Calculated properties

1. tetragonal (P42/nmc) ZrO2 with La on 12.5% of the cation sites and compensating vacancies on 3.12% of the O sites, with the dopants clustered on neighbouring sites, supercell of Zr$_{28}$La$_4$O$_{62}$, σ$_{ij}$ = 0 for all components: r²SCAN+rVV10 (remark: the tetragonal cell is distorted, and is tetragonal only on average) mean Bader charge of La 2.14 e, mean Bader charge of Zr 2.69 e, mean Bader charge of O -1.35 e
2. CH$_3$NHCH(a) → CH$_3$NHC(a) + H(a) on the Ru(10$\bar{1}$1) facet: harmonic transition-state theory on RPBE//rev-vdW-DF2 log10 of the forward rate constant in s⁻¹ (200 °C) 10.8, log10 of the forward rate constant in s⁻¹ (300 °C) 11.3, log10 of the forward rate constant in s⁻¹ (400 °C) 11.7, log10 of the backward rate constant in s⁻¹ (300 °C, per site at unit coverages) 4.6
3. Hf$_{0.5}$Zr$_{0.5}$O$_2$ (polar orthorhombic Pca2₁) doped with Fe on 18.8% of the cation sublattice and charge-balanced by vacancies on 4.69% of O sites, zero stress, one Hf$_{13}$Zr$_{13}$Fe$_6$O$_{61}$ special quasirandom structure (SQS): r²SCAN+rVV10 (remark: not checked against measurements; an electronic state is unsure) Hill bulk modulus 194 GPa, Hill shear modulus 88 GPa
4. MgO [Fm-3m], interstitial Cu: DD-RSH-CAM (remark: a lower state may be missing; this method missed its lab check on levels) zero phonon line (electron capture at charge +2) 5.47 eV, relaxation energy (electron capture at charge +2) 1.60 eV, mean phonon energy (electron capture at charge +2) 77 meV, lower bound on the Huang Rhys factor (electron capture at charge +2) 20.8, classical barrier to nonradiative capture (electron capture at charge +2) 2.34 eV, emission peak if radiative (electron capture at charge +2) 3.87 eV
5. CHC(ads) on Ir(111), slab cell with a surface area of 1.03 nm²: rev-vdW-DF2 (remark: the surface itself rearranges; at best metastable in rev-vdW-DF2; a forced packing, past saturation) work function (9.7 per nm²) 4.12 eV, mean Bader charge per adsorbate (9.7 per nm²) -0.35 e
6. amorphous In-Zn oxide (In:Zn = 1:5), O atom (bonded to 4 Zn; 3.19 Å from the defect) at an O vacancy (charge +2; the missing O was bonded to 4 Zn; nearest metals Zn at 1.9 Å, Zn at 2.0 Å, Zn at 2.1 Å, Zn at 2.5 Å and Zn at 2.9 Å): LAK on r²SCAN geometries (remark: such values missed their lab check; a learned potential made the glass) quadrupole coupling C_Q of ¹⁷O -3.02 MHz
7. elemental silicon (Si), Si interstitial, charge -1, spin 1/2, about C2v symmetry, nucleus: Si with 4 Si at 2.35 to 2.36 Å, 5.99 Å from the atom with the most spin, mean of 4 alike: r²SCAN on HSE06 geometries (remark: probably depends on the cell's size; sensitive to the k-mesh) net spin on the atom (in its Voronoi cell) 0.002 electrons
8. Ta(CH$_3$O)(NH)* dissociation into Ta(CH$_3$O)* + NH* on the nitrogen-terminated (10$\bar{1}$1) surface of ε-TaN: harmonic transition-state theory on rev-vdW-DF2 (remark: this method missed its lab check on barriers; the saddle has no imaginary mode on a rigid slab) log10 of the forward rate constant in s⁻¹ (200 °C) 4.8, log10 of the forward rate constant in s⁻¹ (300 °C) 6.1, log10 of the forward rate constant in s⁻¹ (400 °C) 7.1, log10 of the backward rate constant in s⁻¹ (300 °C, per site at unit coverages) 7.8
9. CHCHCHCCH* → CHCHCCH* + CH* on the Ni/Si-terminated NiSi(010) surface (b < a < c): optB88-vdW//rev-vdW-DF2 (remark: the same calculation in rev-vdW-DF2 missed its lab check) activation barrier from the adsorbed reactant 1.37 eV
10. dried amorphous SiO2, with strained, exposed Si and 1.4 free OH per nm², Si atom (in C4H12NSi; bonded to 2 H and N, and to O of the surface) of reacted SiH2(NEt2)2 (split into C4H12NSi (on O) and C4H10N (on Si)), coverage 0.69 per nm²: HSE06 ΔSCF on r²SCAN+rVV10 geometries (remark: not checked against measurements; one small patch, and a learned potential made the glass; the surface is metastable, as it has a lower form; other products may be lower) core-level Si 2p3/2 binding-energy shift (relative to Si bonded to 2 H and 2 N in gaseous SiH2(NEt2)2) 1.11 eV
11. amorphous HfO$_2$ sandwiched between two Ru(0001) electrodes, O atom (bonded to 3 Hf at 2.15 to 2.20 Å and 1 Ru at 2.17 Å; 2.2 Å into the amorphous HfO2 from the electrode's outer plane) in a stack: r2SCAN (remark: one small model of the interface; the stack has a lower, rebuilt form) Bader charge of O (ground state) -1.32 e, gain of electrons on the atom with a core hole (in the bands within about 1 eV of the Fermi level) -0.02
12. free-standing ZrO$_2$ slab (parent phase: polar orthorhombic Pca21, orientation: (101), cation layers: 8), polar axis: c, biaxial strain: -1.5%, adsorbates: none, face labels: by as-cut polarization: r²SCAN+rVV10 (remark: not checked against measurements; the film left that phase as it relaxed, and what it became depends on the search) spacing between cation layers 7 and 8 (counted from the polarization's positive face) 1.581 Å